DFT results

compound, system, functional, remark, result
adsorbate-free Ru(0001), "Cl atom (in Cl3MoO; bonded to Mo, and to Ru of the surface) of the adsorbed product of the step MoOCl4 → MoOCl3* + Cl*, adsorbed at an areal density of 0.99/nm²", r²SCAN+rVV10, the product may have lower forms, bonded Cl–Mo distance 2.37 angstrom; adsorbate–surface Cl–Ru bond length 2.43 angstrom; z − z(top heavy atom of the adsorbate-free surface) 2.5 angstrom
bare Mo(110), "Cl atom (in ClMoO2; bonded to Mo) of reacted MoO2Cl2 (split into ClMo (on Mo), 2 × O (on Mo) and Cl (on Mo)), coverage 0.89 per nm²", r²SCAN+rVV10, other products may be lower, bonded Cl–Mo distance 2.30 angstrom; z − z(top heavy atom of the adsorbate-free surface) 4.1 angstrom
"Si0.5Ge0.5(100) passivated with OH on the Si end and H on the Ge end of every dimer, switching sides from one dimer to the next in the row", "Cl atom (bonded to Mo; one of 2 alike) of intact adsorbed MoO2Cl2, adsorbed at an areal density of 0.82/nm²", r²SCAN+rVV10, "one random arrangement of the alloy; at best metastable, as a reacted form is lower", bonded Cl–Mo distance 2.29 angstrom; z − z(top heavy atom of the adsorbate-free surface) 2.1 angstrom
adsorbate-free Cu(111), "Cl atom (in Cl4Mo; bonded to Mo, and to 2 Cu of the surface; one of 2 alike) of the adsorbed product of the step MoCl5 → MoCl4* + Cl*, adsorbed at an areal density of 1.14/nm²", r²SCAN+rVV10, the product may have lower forms, bonded Cl–Mo distance 2.47 angstrom; shortest adsorbate–surface Cl–Cu distance 2.45 angstrom; distance from Cl to the farthest surface Cu atom bonded to it 2.60 angstrom; z − z(top heavy atom of the adsorbate-free surface) 2.2 angstrom